Computed values

PBE run on Al2PAs [R3m] finished: computed lowest direct bandgap = 2.079 eV